DFT results

With r2SCAN+rVV10, we obtain for a polar o-phase (Pca21) HfO₂ (101) film with 12 layers of metal ions and vacuum on both sides (polarization along c, 1 F⁻ adsorbed on the positive surface and 1 O replaced by F on the negative surface per 36 Å² cell) (remark: not checked against measurements) a σ_surf along the 5.01 Å cell vector (tension-positive convention) of 0.23 N/m, a tension-positive surface stress at right angles to the cell's 5.01 Å side of 5.35 N/m and a magnitude of the surface shear stress along the 5.01 Å cell edge of 0.54 N/m.